DFT results

inverse trirutile Cr₂TeO₆, element: H; DFT-HSE06; mean binding energy of H in the voids: 0.43 eV; swelling on filling with H: 14.0 %; computed band gap once filled with H: 3.61 eV